amorphous InGaZnO4 cooled from the melt at 270 K/ps, O atom (neighbours Zn at 1.91 Å (which has 5 O), Zn at 2.03 Å (3 O), In at 2.09 Å (5 O), Zn at 2.36 Å (5 O); 2.6 Å from the defect) at interstitial H (charge -1; as H on metal; nearest metals Zn at 1.6 Å, In at 1.8 Å, Zn at 3.0 Å, Ga at 3.2 Å and In at 3.3 Å) / LAK on r2SCAN geometries (remark: such values missed their lab check; a learned potential made the glass; usually not the lowest form at this charge; includes a lasting rearrangement of the glass) / quadrupole coupling C_Q of ¹⁷O 3.65 MHz / field-gradient asymmetry η 0.49